Compound	Space group	Case	Theory	Remark	Result
NaClO₄·2H₂O	P1̄	holes in the valence band	HSE06 with spin–orbit coupling	The holes are so heavy that they may hop rather than move in bands, which the calculation assumes	Seebeck coefficient at 900 K (doping 1e+18 per cm³) 883 μV/K; Seebeck coefficient at 900 K (doping 1e+19 per cm³) 684 μV/K; Seebeck coefficient at 900 K (doping 1e+20 per cm³) 486 μV/K; Seebeck coefficient at 900 K (doping 1e+21 per cm³) 287 μV/K
alpha-VNaO₃	-	holes in the valence band	HSE06 with spin–orbit coupling	The holes are so heavy that they may hop rather than move in bands, which the calculation assumes	Seebeck coefficient at 900 K (doping 1e+18 per cm³) 868 μV/K; Seebeck coefficient at 900 K (doping 1e+19 per cm³) 669 μV/K; Seebeck coefficient at 900 K (doping 1e+20 per cm³) 471 μV/K; Seebeck coefficient at 900 K (doping 1e+21 per cm³) 274 μV/K
SnCdCu₂TeSe₃	Cm	electrons as charge carriers	r2SCAN with spin–orbit coupling	The undoped crystal's own electrons and holes change the coefficient by 10 μV/K or more up to 10¹⁸ per cm³ at 300 K, up to 10¹⁹ at 600 K and up to 10¹⁹ at 900 K, and the second set's often at heavier doping and lower temperature too. Those values hang on the gap, and on giving electrons and holes the same relaxation time. r2SCAN usually makes a gap too narrow. HSE06 gives these bands a gap of 0.53 eV	Seebeck coefficient at 900 K (doping 1e+18 per cm³) -74 μV/K; Seebeck coefficient at 900 K (doping 1e+19 per cm³) -100 μV/K; Seebeck coefficient at 900 K (doping 1e+20 per cm³) -125 μV/K
AgYSrTe₂S	Cmcm	holes in the valence band	HSE06 with spin–orbit coupling	-	Seebeck coefficient at 900 K (doping 1e+18 per cm³) 617 μV/K; Seebeck coefficient at 900 K (doping 1e+19 per cm³) 419 μV/K; Seebeck coefficient at 900 K (doping 1e+20 per cm³) 228 μV/K; Seebeck coefficient at 900 K (doping 1e+21 per cm³) 75 μV/K
MgGeF₆	Fm3̄m	electrons as charge carriers	r2SCAN with spin–orbit coupling	-	Seebeck coefficient at 900 K (doping 1e+18 per cm³) -571 μV/K; Seebeck coefficient at 900 K (doping 1e+19 per cm³) -374 μV/K; Seebeck coefficient at 900 K (doping 1e+20 per cm³) -187 μV/K
Zn₂P₂S₆	C2/m	holes in the valence band	HSE06 with spin–orbit coupling	-	Seebeck coefficient at 900 K (doping 1e+18 per cm³) 707 μV/K; Seebeck coefficient at 900 K (doping 1e+19 per cm³) 509 μV/K; Seebeck coefficient at 900 K (doping 1e+20 per cm³) 312 μV/K; Seebeck coefficient at 900 K (doping 1e+21 per cm³) 131 μV/K
C10H8AgN3O2	P2/c	holes	HSE06 with spin–orbit coupling	-	Seebeck coefficient at 900 K (doping 1e+18 per cm³) 762 μV/K; Seebeck coefficient at 900 K (doping 1e+19 per cm³) 563 μV/K; Seebeck coefficient at 900 K (doping 1e+20 per cm³) 365 μV/K; Seebeck coefficient at 900 K (doping 1e+21 per cm³) 162 μV/K
zinc tantalum oxide (Zn₂Ta₂O₇)	C2/m	electrons as charge carriers	HSE06 with spin–orbit coupling	-	Seebeck coefficient at 900 K (doping 1e+18 per cm³) -688 μV/K; Seebeck coefficient at 900 K (doping 1e+19 per cm³) -490 μV/K; Seebeck coefficient at 900 K (doping 1e+20 per cm³) -294 μV/K; Seebeck coefficient at 900 K (doping 1e+21 per cm³) -120 μV/K